First-principles data

an extra He atom in amorphous Ru50Ta50 (in one cell, at the most stable site, with nearby atoms Ta 1.89, Ta 2.22, Ru 2.37 Å away) was studied in r2SCAN meta-GGA (remark: a learned potential made the glass), where its vibrational frequency of He in the fixed host (lowest of three modes) equals 400 cm⁻¹, its vibrational frequency of He in the fixed host (middle of three modes) equals 420 cm⁻¹ and its vibrational frequency of He in the fixed host (highest of three modes) equals 754 cm⁻¹.